Simulation summary

Q: What does ωB97X-D3(BJ) give for the exit-channel complex of the gas-phase InCl3 + SiF4 → InCl2F + SiClF3 ligand exchange (singlet)?
A: The r(In–Cl) of the scissile bond is 3.99 Å, the Mayer bond order of the In–Cl bond broken in the reaction is 0.00, the r(Si–F) of the scissile bond is 2.96 Å, the Mayer bond order of the Si–F bond broken in the reaction is 0.05, the In-F internuclear distance for the bond formed in going from reactants to products is 1.95 Å and the In–F Mayer BO (bond made in the reaction) is 0.78.

Q: What does harmonic transition-state theory on optB88-vdW//rev-vdW-DF2 give for bond scission in Rh(CH2CHCH2)3* to give Rh(CH2CHCH2)2* and CH2CHCH2* on Rh(111) with a pre-existing NH adlayer of density 3.8 nm⁻² (1.57 nm² cell) (remark: the same calculation in rev-vdW-DF2 missed its lab check on clean surfaces' barriers; only an estimate, as no saddle converged; may be too fast, as any rise to the separated fragments isn't counted)?
A: The log10(k_f/s⁻¹) at 200 °C is 7.5.

Q: What does CCSD(T)//ωB97X-D3(BJ) give for the gas-phase dissociative electron attachment e⁻ + GaCpMe2 → GaCpMe⁻ (rearranged) + CH3 (remark: not checked against measurements)?
A: The 0 K thermochemical limit for the reaction is 1.46 eV.

Q: What does rev-vdW-DF2 give for a single Sb-for-Si substitution 4.6 Å deep in the Si/Ti-terminated C54-TiSi2(131) slab (axes a < b < c) (remark: this method missed its lab check on pure metals)?
A: The E_subst for Sb replacing Si, with μ(Sb) = E(SbH3, gas) − (3/2)E(H2, gas) and μ(Si) = E(solid Si) per atom is -0.41 eV.

Q: What does PBEsol give for Zr diffusing interstitially in HfSiO4 (I4_1/amd, #141) (path: the lowest for long-range travel along one line, charge +2) (remark: not checked against measurements)?
A: The lowest principal value of the migration dipole tensor, P_saddle − ⟨P_ground⟩ with the ground state averaged over its orientations (positive when it dilates the lattice) is -6.7 eV, the middle eigenvalue of ΔP = P_saddle − ⟨P_ground state⟩, with ⟨ ⟩ the average over orientations (positive for lattice expansion) is 1.8 eV and the highest principal value of the activation elastic dipole tensor (saddle point minus orientation-averaged ground state, positive for expansion) is 9.3 eV.

Q: What does binary-encounter-Bethe (BEB) theory on G0W0 levels//ωB97X-D3(BJ) give for gaseous Si(tBu)Cl2 (name: (tert-butyl)dichlorosilicon) (remark: not checked against measurements)?
A: The ⟨σ_ion v⟩ for Maxwellian electrons at kT_e = 2 eV is 5e-16 m³/s, the ⟨σ_ion v⟩ for Maxwellian electrons at kT_e = 3 eV is 4.2e-15 m³/s, the ⟨σ_ion v⟩ for Maxwellian electrons at kT_e = 5 eV is 2.9e-14 m³/s and the ⟨σ_ion v⟩ for Maxwellian electrons at kT_e = 10 eV is 1.5e-13 m³/s.

Task: estimate the harmonic transition-state theory on rev-vdW-DF2 result for IrH(PF3)4* → IrH(PF3)3* + PF3* on Ir(111) precovered with 5.0 P atoms/nm² (1.61 nm² cell) (remark: this method missed its lab check on clean surfaces' barriers).
Answer: log10(k_f/s⁻¹) at 200 °C 4.0, log10(k_f/s⁻¹) at 300 °C 5.6, log10(k_f/s⁻¹) at 400 °C 6.7 and log10 of the reaction probability per gas-surface collision at 300 °C -8.1

Task: estimate the rev-vdW-DF2//r2SCAN+rVV10 result for the ligand transfer O* + CF4 → O-CF3* + F*, which hands F to a top Al atom (originally bonded to 3 O) on bare amorphous Al2O3 (1.11 nm² cell) (remark: not checked against measurements; one patch of a glass that a learned potential made).
Answer: reactant adsorption energy before reaction (negative means binding) -0.21 eV and product energy with respect to the separated reactants -2.26 eV

Task: estimate the HSE06 ΔSCF on r2SCAN+rVV10 geometries result for a Xe atom (bonded to Al of the surface) of reacted XeF2 (split into Xe (on Al) and 2 × F (on Al)) on pristine AlN(10-10) (coverage 1.08 per nm²) (remark: not checked against measurements; other products may be lower).
Answer: xenon 3d5/2 core-electron binding energy shift (ΔCEBE) from Xe bonded to 2 F in gaseous XeF2 -4.24 eV

Q: What does ωB97X-D3(BJ) give for the gas-phase protolysis SiH2(N(CH3)2)(OCH3) + CH3OH → SiH(N(CH3)2)(OCH3)2 + H2?
A: The reaction entropy ΔS_r (298 K, 1 bar) is -46.9 J/(mol K) and the zero-point vibrational energy contribution to the heat of reaction is -17.4 kJ/mol.

Task: estimate the rev-vdW-DF2//r2SCAN+rVV10 result for the reaction Fe* + F* + SiBr4(g) → FeBr* + SiFBr3(g) at a top Fe atom (originally bonded to 5 F) on FeF3(01-12) slab at its fivefold-coordinated site (1.33 nm² cell) (remark: not checked against measurements; a state may be metastable).
Answer: ΔE_uptake of the ligand -0.72 eV

Task: estimate the B3LYP-D4/C-PCM result for aqueous W-O scission with HF as the etching species (WO2(OH)-OWO2OH cluster for WO3) (no further explicit waters, etchant at 1 mol/L, a path on which the metal first binds the new group) (remark: this method missed its lab check; the metal has fewer neighbors than in many solids, so may react far more easily than its film; the metal may hold too few waters; ωB97M-V's barriers on metals are below measured ones; forms with a further bridge, which can be much lower, were left out).
Answer: Gibbs energy change at 25 °C on going from the structure at the foot of the ωB97M-V barrier to the one at its top 44.8 kJ/mol

Task: estimate the transition-state theory on r2SCAN+rVV10 result for one triplet O2 molecule in glassy GeO2 (at one cell's bottleneck, in a ring of 11 Ge and 11 O atoms, centred 1.84 Å from the nearest atom of the undisturbed glass, closest contact O to O 2.43 Å) (remark: not checked against measurements; a learned potential made the glass; the search can miss sites where the gas takes an electron or reacts; the barrier is only a lower bound for its path; uncertain by an order of magnitude or more; a real film may be far more permeable).
Answer: log10 permeability coefficient (mol m⁻¹ s⁻¹ Pa⁻¹) for that cell at 25 °C, dilute gas -32.3, log10 permeability coefficient (mol m⁻¹ s⁻¹ Pa⁻¹) for that cell at 200 °C, dilute gas -25.9 and log10 permeability coefficient (mol m⁻¹ s⁻¹ Pa⁻¹) for that cell at 400 °C, dilute gas -22.5

Task: estimate the ωB97M-V/SMD//B3LYP-D4 with no outer waters result for aqueous [MoO2(C6H4O2)(C6H5O2)(H2O)]⁻ (distorted octahedral, singlet, ligand bound by 3 phenolic O, protonated at phenolic O; ligand, in any protonation state: catecholate).
Answer: lowest Wiberg bond order from Mo to the ligand's phenolic O 0.40, highest Wiberg bond order from Mo to the ligand's phenolic O 0.68, WBI_min(Mo–O_oxo) 1.65, largest Mo=O Wiberg bond index 1.68 and Mo–OH2 Wiberg bond index 0.14

Task: estimate the DD-r2SCAN result for the Si_{Zr}–Si_{Zr} center in monoclinic ZrO2 (P2_1/c, #14) (in its lowest form at each charge) (remark: not checked against measurements).
Answer: lowest principal value of the force dipole tensor at defect charge q = 0 (positive when it dilates the crystal) -26.6 eV, intermediate eigenvalue of the elastic dipole tensor in charge state 0 (positive for lattice expansion) -12.1 eV and largest principal value of the elastic dipole tensor in charge state 0 (positive for lattice expansion) 3.2 eV

Q: What does ωB97M-V//ωB97X-D3(BJ) give for the gas-phase ion-pair formation e⁻ + V(NMe2) → V⁻ + NMe2⁺ (rearranged) + e⁻ (remark: not checked against measurements)?
A: The 0 K thermochemical limit for the reaction is 8.08 eV.

Q: What does LAK on r2SCAN geometries give for an O atom (bonded to 2 In and 1 Ga; 3.16 Å from the defect) at an O vacancy with one H 2.7 Å away (charge -1; as H on metal; the missing O was bonded to 3 In; the metals nearest to the vacant site are Ga at 1.6 Å, In at 2.1 Å, In at 2.1 Å, In at 2.2 Å and In at 3.9 Å) in amorphous In-Ga-Zn-O (In:Ga:Zn = 10:1:1) (remark: such values missed their lab check; a learned potential made the glass; it may ionize in a larger cell; metals trap two of the electrons, and in HSE06 such forms are almost never as stable as charge +1)?
A: The oxygen-17 quadrupolar coupling C_Q is 6.00 MHz.

Q: What does r2SCAN+rVV10 give for an unsupported (101) nanosheet comprising 8 cationic layers of orthorhombic Pca21-Hf0.5Zr0.5O2 (polar axis c, Hf and Zr in alternate planes, at +1.5% biaxial strain, with 1 × (OH⁻ added on the positive face and H⁺ added on the negative face) per 38 Å² cell) (remark: not checked against measurements)?
A: The in-plane stress along the 5.11 Å cell edge in the bulk crystal at the same strain (tensile positive) is 6.12 GPa, the σ_yy of the identically strained bulk (in-plane y ⊥ 5.11 Å lattice vector, tensile > 0) is 4.60 GPa, the magnitude of the in-plane shear component of the bulk stress tensor at the same strain (x along the 5.11 Å cell vector) is 0.05 GPa, the surface stress f along the 5.11 Å cell axis (f > 0 for tension) is -2.09 N/m, the surface stress f_⊥ (perpendicular to the 5.11 Å cell edge, positive for tension) is 2.05 N/m and the surface shear stress magnitude along the 5.11 Å cell vector is 0.64 N/m.

Task: estimate the HSE06 ΔSCF result for an O atom (bonded to 2 Al at 1.76 to 1.86 Å and 1 Ga at 2.12 Å; 2.5 Å from the defect's centre; 1.2 Å into the amorphous Al2O3 from the interface) at interstitial H (charge -1; 1.1 Å into the amorphous Al2O3 from the interface) in a stack of β-phase Ga2O3(-201) with an amorphous Al2O3 overlayer (remark: atoms' shifts narrowly missed their lab check; one small model of the interface; the glass has partly ordered; includes this model's interface dipole).
Answer: O 1s core-level shift (CLS) relative to the mean line inside the defect-free β-Ga2O3 -0.66 eV

Task: estimate the r2SCAN+rVV10 result for one Cl2 molecule in organosilicate glass (SiCOH) with one methyl group to each Si (modelled as Si22C22O33H66) (at one cell's lowest site, centred 2.24 Å from the nearest atom of the undisturbed glass, closest contact Cl to O 2.68 Å) (remark: not checked against measurements; the glass is a bond-switching model; for the intact gas, which may also react with the glass).
Answer: incorporation energy E_inc (free-gas reference, negative means bound) -0.38 eV and ZPE correction to the solution energy 0.03 eV

Task: estimate the TASK result for interstitial Cu near the interface of amorphous Al2O3 on amorphous InGa3Zn2O8 (1.0 Å into the amorphous InGa3Zn2O8 from interface 2, bonded to 4 O at charge +3, bonded to 2 O at charge +1) (remark: one site in one model; includes a wider rearrangement of the stack; the defect moves or rebonds away from this site; not converged with the cell's size).
Answer: effective U for charge state +2 1.33 eV

Task: estimate the PBEsol at r2SCAN's lattice result for N on O's site next to P on Si's site in ZrSiO4 (I41/amd) (charge -2, Cs symmetry).
Answer: P-N bond distance at the defect site 1.577 Å

Q: What does r²SCAN give for Y-for-Zr substitution in amorphous Ni50Zr50 (mean over sites) (remark: not checked against measurements; a learned potential made the glass; only 2 sites gave a value)?
A: The E_sub (vs. bulk Y and bulk Zr) is 0.47 eV.

Task: estimate the rev-vdW-DF2 result for the reaction CoCp2* → Co(cyclo[CCHCHCHCH])(Cp)* + H* on Co/Si-terminated CoSi(100) precovered with 10.2 H per nm² (1.56 nm² cell) (remark: this method missed its lab check on clean surfaces' barriers; any barrier to entering the layer is left out).
Answer: transition-state energy referenced to the vapor-phase reactant -0.78 eV

Task: estimate the HSE06-D3(BJ)//r2SCAN+rVV10 result for the etch step (*Si)2(*SiH)Si• + Cl2(g) → (*Si)2(*SiH)SiCl + Cl(g) (the dangling bond taking Cl from Cl2) on Si(100)-(2×1), with one H on each dimer atom (1.18 nm² cell) (remark: its electronic state is in doubt; its k-points omit Γ, so the gap may be too wide).
Answer: computed HOMO–LUMO gap of the thin slab at the transition state, including surface states 0.66 eV

Task: estimate the r²SCAN result for an O atom (bonded to 1 In, 1 Ga and 2 Zn; 2.71 Å from the defect) at interstitial H (charge -1; as H on metal; nearest metals Ga at 1.6 Å, Ga at 2.0 Å, Ga at 2.9 Å, In at 3.0 Å and Zn at 3.3 Å) in amorphous In-Ga-Zn-O (In:Ga:Zn = 1:3:6) (remark: not checked against measurements; a learned potential made the glass; usually not the lowest form at this charge; without the cell's charged background, about 0.2 eV higher per unit of positive charge; with the core hole its sign may differ).
Answer: O 1s XPS binding energy shift (initial-state approximation) referenced to the mean of all O sites in the defect-free film 0.31 eV and defect-induced initial-state shift in the O 1s binding energy of the same atom 0.17 eV

Task: estimate the rev-vdW-DF2//r2SCAN+rVV10 result for initially bare rutile SnO2(110), after adsorbing 0.8 HBr per nm² (1.29 nm² cell) (remark: sensitive to the slab's thickness).
Answer: shift of the vacuum level from the unmodified surface, relative to the potential deep in the slab -0.05 eV

Q: What does ωB97M-V//ωB97X-D3(BJ) give for the gas-phase dissociation SnH2(CO)⁻ (in loosely held pieces) → SnH(CO) + H⁻ (remark: not checked against measurements)?
A: The dissociation energy at 0 K is 2.65 eV.

Q: What does r2SCAN + harmonic transition-state theory give for a Ge dangling bond backed by two Si and one Ge near the interface of SiO2 on relaxed Si0.25Ge0.75(001) (0.9 Å into the Si0.25Ge0.75 from interface 1, total charge 0, reaction: Ge• + HF → Ge-F + H) (remark: one path at one site in one model; the released atom ends up bonded, not free; an end point may not be fully relaxed; the products have a lower arrangement; only H's modes are counted; no tunnelling; not checked against measurements)?
A: The k_H/k_D for the reverse reaction at 125 °C is 2.6 and the k_H/k_D for the reverse reaction at 400 °C is 1.8.

Q: What does r²SCAN give for diffusion of the pair of substitutional Sb and a vacancy on Si sites along the (103)[010] symmetric tilt grain boundary in C11b MoSi2 (remark: not checked against measurements)?
A: The migration activation energy E_a,m parallel to [010] is 1.76 eV, the migration activation energy E_a,m parallel to [-301] is 2.72 eV, the lowest-direction migration energy relative to bulk is 0.80 eV and the migration barrier in the easiest direction minus the bulk's, plus the segregation energy is -0.57 eV.

Task: estimate the r²SCAN result for an O atom (bonded to 1 In, 1 Ga and 1 Zn; 2.92 Å from the defect) at an O vacancy holding one H (charge -1; as H on metal; the missing O was bonded to 2 In, 1 Ga and 1 Zn; nearest metals In at 2.1 Å, Zn at 2.1 Å, Ga at 2.3 Å, In at 2.9 Å and Ga at 3.4 Å) in amorphous In-Ga-Zn-O (In:Ga:Zn = 2:3:1) (remark: such values missed their lab check; a learned potential made the glass; it may ionize in a larger cell; metals trap two of the electrons, and in HSE06 such forms are almost never as stable as charge +1).
Answer: oxygen-17 quadrupolar coupling C_Q 4.78 MHz and EFG tensor asymmetry 0.31

Q: What does r2SCAN + T-matrix and Boltzmann transport give for the point defect C_{i} in wurtzite ZnO (P6_3mc, #186) (charge +1, 1 unpaired electron, no free-carrier scattering, 1e20 defects/cm³) (remark: this method missed its lab check on dopants that give free carriers; the defect's scattering is probably a little low; leaves out scattering by the defect's spin or reorientation; rough, as an atom is too loosely held to be harmonic)?
A: The κ_lat perpendicular to c at 300 K is 30.0 W/(m·K) and the lattice contribution to the thermal conductivity in the c direction at 300 K is 32.4 W/(m·K).